{"formula": "wurtzite gallium nitride", "sg": "#186", "case": "P-S pair (P_N–S_N), charge +1, C1 symmetry, local vibrational mode: the 3rd highest of 3, mainly a stretch of Ga-P, in a phonon gap", "xc": "PBEsol at r²SCAN's lattice", "remark": "its lab check passed, but had no case like this", "harmonic wavenumber [cm-1]": 460}
{"formula": "zinc-blende InP", "sg": "F-43m", "case": "P on In's site next to P on In's site, charge -2, C1 symmetry, local vibrational mode: the 10th highest of 10 found about its light atoms, shared by the defect's P and P, in a phonon gap", "xc": "r2SCAN meta-GGA", "remark": "its lab check passed, but had no case like this; further local modes may be missing", "harmonic wavenumber [cm-1]": 213}
{"formula": "4H-SiC", "sg": "P63mc", "case": "Sc on Si's site next to interstitial C, 4H polytype, charge 0, Cs symmetry, local vibrational mode: the only one, mainly a stretch of C-C", "xc": "RPBE at r²SCAN's lattice", "harmonic wavenumber [cm-1]": 1612}
{"formula": "hydroxylated α-Al2O3(0001), with 15.3 bridging OH per nm²", "case": "band of the C-C stretch of CH bonded to two C (mixed with the bend of CH bonded to two C; the 2nd highest in wavenumber of 3 such; one mode per cell) at the reacting site after the step O-H* + SiPh(OMe)3 → O-SiPh(OMe)2* + MeOH, 1.4 nm² cell", "xc": "r²SCAN+rVV10", "remark": "such values missed their lab check in r2SCAN+rVV10; the product may have lower forms", "harmonic wavenumber [cm-1]": 1325}
{"formula": "β-Si3N4(0001) with 6.0 NH2/nm² and 6.0 NH/nm²", "case": "band of the Si-N stretch of NH bonded to Hf and Si (one mode per cell) at the reacting site after the step N-Hf(NH2)(NEtMe)2* + NH3 → N-Hf(NH2)2(NEtMe)* + HNEtMe (earlier: Hf(NEtMe)4 binds at N-H and loses NEtMe as HNEtMe, then NH3 replaces the grafted group's NEtMe with NH2, releasing HNEtMe), in-plane cell area of 1.5 nm²", "xc": "r²SCAN+rVV10", "remark": "such values missed their lab check in r2SCAN+rVV10; the product may have lower forms", "harmonic wavenumber [cm-1]": 885}
{"formula": "hexagonal lanthanum oxide", "sg": "#164", "case": "Al-F pair (Al_La–F_O), charge +1, at a 6-fold site of O, Cs symmetry, local vibrational mode: the 2nd highest of 4", "xc": "PBEsol at r²SCAN's lattice", "remark": "its lab check passed, but had no case like this", "harmonic vibrational frequency (70-site supercell, single k-point) [cm-1]": 648}
{"formula": "OH-terminated amorphous HfO2 (6.7 OH nm⁻²)", "case": "band of the torsion of OH bonded to Hf (one mode per cell) at the reacting site before the step O-H* + MoO2Cl2 → O-MoO2Cl* + HCl, in-plane cell area of 1.2 nm²", "xc": "rev-vdW-DF2", "remark": "such values missed their lab check in r2SCAN+rVV10; one small patch, and a learned potential made the glass", "harmonic wavenumber [cm-1]": 670}
{"formula": "Si(001)-(2×1):H surface (termination intact outside the sites involved)", "case": "band of the symmetric Ge-H stretch of GeH3 bonded to Si (one mode per cell) at the reacting site after the step Ge2H6(g) → GeH3* + GeH3* (at the two atoms of one dimer (bare Si and bare Sn)), in-plane cell area of 2.4 nm²", "xc": "rev-vdW-DF2", "remark": "the product may have lower forms", "harmonic wavenumber [cm-1]": 2032}
{"formula": "Mo(110) with no preadsorbed species", "case": "band of the antisymmetric C-H stretch of CH3 bonded to In and Mo (one mode per cell) at the reacting site after the step InMe3 → InMe2* + Me*, in-plane cell area of 1.1 nm²", "xc": "rev-vdW-DF2", "remark": "such values missed their lab check in r2SCAN+rVV10; the product may have lower forms", "harmonic wavenumber [cm-1]": 3018}
{"formula": "α-cristobalite SiO2(101) surface with 4.9 single silanol groups per nm²", "case": "band of the antisymmetric C-H stretch of CH3 bonded to Si (6 modes per cell) at the reacting site before the step O-SiMe3* + InMe3 → O-InMe2* + SiMe4 (earlier: SiMe3(NMe2) binds at O-H and loses NMe2 as HNMe2), in-plane cell area of 1.6 nm²", "xc": "rev-vdW-DF2", "remark": "such values missed their lab check in r2SCAN+rVV10", "harmonic band position averaged over modes with intensities as weights [cm-1]": 3010}
{"formula": "rock-salt magnesium oxide", "case": "substitutional C impurity at the O site (C_O), charge +4, C3v symmetry, local vibrational mode: the 2nd highest of 2, 2-fold degenerate", "xc": "HSE06 at r²SCAN's lattice", "remark": "its lab check passed, but had no case like this", "harmonic wavenumber [cm-1]": 921}
{"formula": "Ge(100)-(2×1):H,SH (one of each per dimer, SH at the same end of every dimer in a row)", "case": "band of the torsion of SH bonded to Ge (one mode per cell) at the reacting site after the step S-H* + Hf(NMe2)4 → S-Hf(NMe2)3* + HNMe2, in-plane cell area of 1.3 nm²", "xc": "rev-vdW-DF2", "remark": "the product may have lower forms", "harmonic wavenumber [cm-1]": 361}
{"formula": "monoclinic zirconia", "case": "N-Ti pair (N_O–Ti_Zr), charge +4, at a 3-fold site of O, C1 symmetry, local vibrational mode: the 2nd highest of 2, an asymmetric O-N-O stretch", "xc": "PBEsol at r²SCAN's lattice", "remark": "its lab check passed, but had no case like this", "harmonic wavenumber [cm-1]": 918}
{"formula": "wurtzite aluminum nitride", "case": "Hf-H pair (Hf_Al–H_i), charge 0, Cs symmetry, local vibrational mode: the 3rd highest of 3", "xc": "PBEsol at r²SCAN's lattice", "harmonic wavenumber [cm-1]": 1251}
{"formula": "Ru(0001) with no preadsorbed species", "case": "band of the antisymmetric C-H stretch of CH2 bonded to C and three Ru (one mode per cell) at the reacting site before the step Et* → CH2=CH2* + H* (earlier: Et is adsorbed alone), in-plane cell area of 1.0 nm²", "xc": "GGA-PBEsol", "remark": "such values missed their lab check in r2SCAN+rVV10", "harmonic wavenumber [cm-1]": 2207}
{"formula": "Al(111) with no preadsorbed species", "case": "gain peak (mostly the C-O stretch of CO bonded to Mo; the lower in wavenumber of 2 such) in the infrared difference spectrum (after less before, reacting groups only, field normal to the surface, 20 cm-1 line width) of the step Mo(CO)6 → Mo(CO)5* + CO*, in-plane cell area of 1.1 nm²", "xc": "r²SCAN+rVV10", "remark": "such values missed their lab check in r2SCAN+rVV10; the product may have lower forms", "harmonic wavenumber [cm-1]": 2035}
{"formula": "bixbyite In2O3", "sg": "Ia-3", "case": "S on O's site, charge +2, C1 symmetry, local vibrational mode: the only one, mainly a stretch of O-S", "xc": "PBEsol at r²SCAN's lattice", "remark": "its lab check passed, but had no case like this", "harmonic wavenumber [cm-1]": 734}
{"formula": "α-quartz germanium dioxide", "case": "F-H pair (F_O–H_i), charge 0, C1 symmetry, local vibrational mode: the 3rd highest of 3, a bend or wag of H across its bond to Ge, in a phonon gap", "xc": "HSE06 at r²SCAN's lattice", "remark": "its lab check passed, but had no case like this; may lie within the host's longitudinal optical band", "harmonic wavenumber [cm-1]": 649}
{"formula": "zinc-blende AlAs", "sg": "F-43m", "case": "Be on Al's site next to O on As's site, charge 0, C3v symmetry, local vibrational mode: the 7th highest of 7, 2-fold degenerate, in a phonon gap", "xc": "r2SCAN meta-GGA", "remark": "its lab check passed, but had no case like this", "harmonic wavenumber [cm-1]": 246, "¹⁸O-labelled mode wavenumber in the harmonic approximation (label replacing the ¹⁶O of the defect) [cm-1]": 244}
{"formula": "OH-terminated amorphous InGaZnO4 (6.9 OH nm⁻²)", "case": "band of the bend of OH bonded to Ga and In (mixed with the Hf-O stretch of OH bonded to Hf and In; the lower in wavenumber of 2 such; one mode per cell) at the reacting site before the step O-H* + O-HfCl3* → (O)2HfCl2* + HCl (earlier: HfCl4 binds at O-H and loses Cl as HCl), in-plane cell area of 1.2 nm²", "xc": "rev-vdW-DF2", "remark": "such values missed their lab check in r2SCAN+rVV10; one small patch, and a learned potential made the glass", "harmonic wavenumber [cm-1]": 571}
{"formula": "p(2×2)-O on Ir(111) at a quarter monolayer in fcc hollows", "case": "band of the C-C stretch of CH bonded to two C and Ir (mixed with the bend of CH bonded to two C and Ir; the lower in wavenumber of 2 such; one mode per cell) at the reacting site after the step RuCp2 → Ru(C5H5)* + C5H5*, in-plane cell area of 1.0 nm²", "xc": "r²SCAN+rVV10", "remark": "such values missed their lab check in r2SCAN+rVV10; the product may have lower forms", "harmonic wavenumber [cm-1]": 990}
{"formula": "beta-Ga2O3", "sg": "C2/m", "case": "Li on Ga's site next to interstitial H, charge 0, at a 4-fold site of Ga, C1 symmetry, local vibrational mode: the highest of 2, mainly a stretch of O-H", "xc": "r2SCAN meta-GGA", "remark": "a nearby empty level may soften the modes too much", "harmonic wavenumber [cm-1]": 3661, "harmonic wavenumber with deuterium substituted for the hydrogen atom of the defect [cm-1]": 2664, "harmonic LVM frequency with one ¹⁶O located 0.97 Å from the defect H replaced by ¹⁸O [cm-1]": 3650}
{"formula": "B4 zinc oxide", "case": "S-vacancy pair (S_O–V_Zn), charge -2, Cs symmetry, local vibrational mode: the 2nd highest of 4 found about its light atoms, in a phonon gap", "xc": "r2SCAN meta-GGA", "remark": "its lab check passed, but had no case like this", "harmonic wavenumber [cm-1]": 343, "vibrational frequency in the harmonic approximation with the defect's sulfur-32 replaced by sulfur-34 [cm-1]": 337}
{"formula": "zircon-type hafnium silicate", "case": "F-Ti pair (F_O–Ti_Hf), charge 0, Cs symmetry, local vibrational mode: the only one, mainly a stretch of Si-F, in a phonon gap", "xc": "r2SCAN meta-GGA", "remark": "its lab check passed, but had no case like this", "harmonic wavenumber [cm-1]": 755, "harmonic frequency with one ²⁸Si atom 1.65 Å from the defect's F replaced by ³⁰Si [cm-1]": 746}